First-principles data

According to SevenNet-l3i5 (machine-learned potential), neutral interstitial K in trigonal KGeVCl6 (space group P312) (pure-element reservoirs, 27-atom supercell) has a formation energy of -2.4 eV.
At the r2SCAN+D3(BJ)-ATM level, a neutral P-site vacancy (site 2 of 6) in rhombohedral In7P6Sb (space group R3m) (pure-element reservoirs, 42-atom supercell) (remark: doubtful: it includes the strain energy of another functional's geometry) shows a formation energy of 3.1 eV.